Calculated properties

| Crystal | Symmetry | Case | Method | Remark | Result |
|---|---|---|---|---|---|
| GaAl6As7 | R3m, no. 160 | - | vdW-DF3-opt2 | - | volume 23.0 Å³ per atom |
| CrRu2In | R-3m, no. 166 | - | LDA | not the ground state | density of states within about 0.4 eV of the Fermi level 0.959 states/eV per atom; largest spin moment on one atom 1.383 μB |
| Rh2PtNiAl4 | R-3m | - | r2SCAN | - | lattice constant a 4.208 Å; lattice constant c 20.65 Å; density 8.925 g/cm³; mean distance to the nearest neighbour 2.526 Å |
| In5Ga2As7 | R3m, no. 160 | in the In5Ga2P7 lattice | LDA | doubtful: the gap is so narrow that the bands may be crossed or inverted | theoretical band gap 0.07 eV |
| Mg2Zn2STe3 | Pmm2, no. 25 | - | OFR2 | - | volume 27.6 Å³ per atom |
| ordered Ba0.5Ca0.5Te | R-3m, no. 166 | - | B3PW91 | - | theoretical smallest direct gap 3.381 eV |
| BaCu2GeS3Se | P1, no. 1 | +2% biaxial strain in (100), no Poisson relaxation | PBEsol | without LO-TO splitting | highest zone-center phonon frequency 370 cm⁻¹ |
| MgPd2Sn | Fm-3m, no. 225 | - | r2SCAN | - | lowest optical phonon at the zone centre (negative if imaginary) 96.35 cm⁻¹ |
| RhCuAl6 | Fm-3m | - | PET-OMAD-S (machine-learned potential) | - | bulk modulus 126 GPa |
| Sc4TiVNi6 | C2/m, no. 12 | under 5 GPa pressure | BEEF-vdW | - | volume 14.5 Å³ per atom |
| Ba2SrRuO6 | I4/m, no. 87 | - | SevenNet-l3i5 (machine-learned potential) | not the ground state; without LO-TO splitting | highest zone-center phonon frequency 686 cm⁻¹ |
| CuHg2AlS4 | I-42m, no. 121 | - | MACE-MPA-0 (machine-learned potential) | - | elastic constant C44 30.80 GPa; Poisson's ratio (Hill average) 0.333; longitudinal speed of sound in a polycrystal 3.951 km/s; transverse speed of sound in a polycrystal 1.977 km/s; elastic Debye temperature 233.0 K |